Simulation summary

At the r2SCAN+rVV10 level, La8SiAs3Te4 (R-3m) shows a colour CIELAB (L*) of 60, a colour CIELAB (a*) of -6, a colour CIELAB (b*) of -5 and a colour CIELAB (C*) of 8.
According to r2SCAN shifted to the HSE06 gap, Cs2ThO3 (cesium thorate) (C2/m) has a refractive index at long wavelengths of 1.87, an electronic permittivity of 3.51, a refractive index at 589 nm of 1.91, a birefringence at long wavelengths of 0.031, a birefringence at 589 nm of 0.031 and a Abbe number of 39.
According to r²SCAN, Hf2BSe (R-3m) has a shear modulus of 103 GPa, a Young's modulus of 247 GPa, a Poisson ratio of 0.21, a density of 10.9 g/cm³, a hydrostatic bulk modulus of 141 GPa and a universal anisotropy index of 0.19.
At the r2SCAN shifted to the HSE06 gap level, CaSeO4 (calcium selenate) (Cmce) shows a refractive index at long wavelengths of 1.71, an electronic permittivity of 2.92, a refractive index at 589 nm of 1.73, a birefringence at long wavelengths of 0.072, a birefringence at 589 nm of 0.075 and a Abbe number of 57.